Relaxed structures from a DFT study of these cases:
- the reaction Mn* + CH3CN(g) → Mn(CH3CN)* at a top Mn atom (originally bonded to 5 Cl) on MnCl2(10-14)
- the reaction Mn(CH3CN)* + 2 Cl* → Mn vacancy + MnCl2(CH3CN)(g) at a top Mn atom (originally bonded to 5 Cl) on MnCl2(10-14)
- the reaction Mn* + 2 Cl* → Mn vacancy + MnCl2(g) at a top Mn atom (originally bonded to 5 Cl) on MnCl2(10-14)
- the reaction Mn* + 2 Cl* + CH3CN(g) → Mn vacancy + MnCl2(CH3CN)(g) at a top Mn atom (originally bonded to 5 Cl) on MnCl2(10-14)
- the etch reaction MnCl2(s) + CH3CN(g) → MnCl2(CH3CN)(g) of bulk MnCl2 (R-3m)
- a top Mn atom (originally bonded to 5 Cl) carrying 1 CH3CN on MnCl2(10-14)

They can include metastable forms and reference structures, such as a clean host or a free molecule. Learned potentials proposed many of the starting structures, and made any amorphous part.

A slab (2 C, 48 Cl, 3 H, 24 Mn and 1 N atoms, net moment 120 μB), relaxed in r2SCAN+rVV10 with the first 18 atoms held:
78
Lattice="13.1473 0 0 5.2802 12.0403 0 0 0 27.5" pbc="T T F"
Cl 13.055 0.14 6
Cl 2.979 2.147 6
Cl 6.051 4.154 6
Cl 9.121 6.161 6
Cl 12.193 8.168 6
Cl 15.264 10.174 6
Cl 8.175 0.903 6.336
Cl 11.246 2.909 6.336
Cl 14.317 4.916 6.336
Cl 4.241 6.923 6.336
Cl 7.312 8.93 6.336
Cl 10.383 10.937 6.336
Mn 10.707 0.38 6.488
Mn 13.779 2.386 6.488
Mn 3.703 4.393 6.488
Mn 6.774 6.4 6.488
Mn 9.845 8.407 6.488
Mn 12.916 10.414 6.488
Mn 8.028 1.129 8.831
Mn 11.101 3.132 8.835
Mn 14.169 5.141 8.831
Mn 4.085 7.167 8.831
Mn 7.155 9.17 8.838
Mn 10.223 11.178 8.831
Cl 10.535 0.653 8.93
Cl 5.554 1.581 8.878
Cl 13.599 2.654 8.93
Cl 8.623 3.578 8.886
Cl 3.523 4.674 8.922
Cl 11.688 5.581 8.885
Cl 6.59 6.685 8.924
Cl 14.749 7.589 8.879
Cl 9.658 8.689 8.924
Cl 4.68 9.617 8.901
Cl 12.732 10.691 8.922
Cl 7.741 11.616 8.901
Cl 7.967 1.226 11.395
Mn 5.49 1.665 11.438
Cl 3.004 2.165 11.359
Cl 11.035 3.233 11.401
Mn 8.565 3.664 11.441
Cl 6.07 4.164 11.375
Cl 14.103 5.237 11.395
Mn 11.631 5.669 11.439
Cl 9.121 6.161 11.385
Cl 4.022 7.244 11.379
Mn 14.697 7.681 11.439
Cl 12.175 8.155 11.375
Cl 7.1 9.255 11.403
Cl 15.238 10.159 11.36
Cl 10.178 11.266 11.379
Mn 4.617 9.719 11.464
Mn 7.672 11.716 11.464
Cl 13.063 0.127 11.591
Mn 2.84 2.411 13.797
Mn 5.901 4.404 13.811
Mn 8.976 6.384 13.82
Mn 12.023 8.405 13.81
Mn 15.077 10.406 13.798
Cl 5.393 1.901 13.946
Cl 14.52 7.866 13.946
Cl 4.394 9.742 13.934
Cl 7.741 11.929 13.934
Cl 8.432 3.882 13.954
Cl 11.485 5.879 13.953
Mn 12.929 0.331 14.175
Cl 10.516 0.588 14.326
Cl 13.664 2.644 14.325
Cl 3.568 4.658 14.329
Cl 12.727 10.643 14.332
Cl 6.641 6.642 14.412
Cl 9.676 8.627 14.407
N 5.52 11.673 16.198
H 6.388 8.712 16.54
H 7.874 9.677 16.514
C 6.116 10.762 16.576
C 6.875 9.6 16.95
H 6.949 9.516 18.034

A molecule (2 C, 2 Cl, 3 H, 1 Mn and 1 N atoms, net moment 5 μB), relaxed in r2SCAN+rVV10:
9
pbc="F F F"
Mn -2.028 -1.422 -1
Cl -3.767 -0.252 -1.689
Cl -1.171 -3.448 -0.776
N -0.518 -0.12 -0.228
C 0.398 0.418 0.211
C 1.551 1.08 0.764
H 1.267 1.623 1.666
H 1.958 1.782 0.037
H 2.311 0.34 1.014
